Within MACE-MPA-0 (machine-learned potential), the barium lead titanium oxide BaPbTi2O6 [Pmm2, no. 25] (under +4.5% shear between [001] and [010]) (remark: doubtful: it relaxed to a cell whose proportions differ from the given one's by over 8%) is found to have a strain energy per atom of 5.185 meV per atom and a shear stress τ of 2.668 GPa.